Simulation summary

When Ir₄Mg₃Si (I4/mmm) is calculated with PET-MAD-S 1.6 (machine-learned potential), the C44 is 104.6 GPa, the Poisson's ratio (Hill) is 0.253, the longitudinal acoustic velocity (polycrystalline average) is 4.922 km/s, the isotropic aggregate V_S is 2.830 km/s and the Debye temperature derived from elastic moduli is 388.2 K.
We ran GGA-PBEsol on ordered Zr₀.₅Ti₀.₅SiSe (P4mm) and found that its C44 is 91.30 GPa, its Poisson's ratio (Hill) is 0.217, its longitudinal acoustic velocity (polycrystalline average) is 6.332 km/s, its isotropic aggregate V_S is 3.808 km/s and its Debye temperature derived from elastic moduli is 488.8 K.
We ran PET-OMat-S (machine-learned potential) on FeIrMoSi (R3m) and found that its C44 is 80.37 GPa, its highest Gamma-point phonon wavenumber of the calculated cell is 285.9 cm^-1, its Poisson's ratio (Hill) is 0.326, its longitudinal acoustic velocity (polycrystalline average) is 5.347 km/s, its isotropic aggregate V_S is 2.716 km/s and its Debye temperature derived from elastic moduli is 382.5 K.
When PbY₂Zn₂ (P4/mbm) is calculated with GGA-PBEsol, the C44 is 51.41 GPa, the Poisson's ratio (Hill) is 0.254, the longitudinal acoustic velocity (polycrystalline average) is 4.029 km/s, the isotropic aggregate V_S is 2.313 km/s and the Debye temperature derived from elastic moduli is 271.0 K.
When HfIn₂MgO₆ (R3̄) (using the MgLa₂HfO₆ cell parameters) is calculated with SevenNet-l3i5 (machine-learned potential), the C44 is 49.53 GPa, the Poisson's ratio (Hill) is 0.273, the longitudinal acoustic velocity (polycrystalline average) is 4.832 km/s, the isotropic aggregate V_S is 2.700 km/s and the Debye temperature derived from elastic moduli is 377.5 K.
When CoGe₂PdSi₂ (R3̄m) is calculated with MACE-MPA-0 (machine-learned potential), the C44 is 38.77 GPa, the Poisson's ratio (Hill) is 0.396, the longitudinal acoustic velocity (polycrystalline average) is 5.049 km/s, the isotropic aggregate V_S is 2.098 km/s and the Debye temperature derived from elastic moduli is 282.3 K.
We ran SevenNet-0 (machine-learned potential) on Sc6RuSe2 (P-62m) and found that its C44 is 24.32 GPa, its Poisson's ratio (Hill) is 0.368, its longitudinal acoustic velocity (polycrystalline average) is 4.797 km/s, its isotropic aggregate V_S is 2.189 km/s and its Debye temperature derived from elastic moduli is 270.9 K.
We ran PET-MAD-S 1.6+D3(BJ) (machine-learned potential) on Ba₄ClSbTe₂ (I4/mmm) and found that its C44 is 12.11 GPa, its Poisson's ratio (Hill) is 0.238, its longitudinal acoustic velocity (polycrystalline average) is 3.341 km/s, its isotropic aggregate V_S is 1.958 km/s and its Debye temperature derived from elastic moduli is 186.6 K.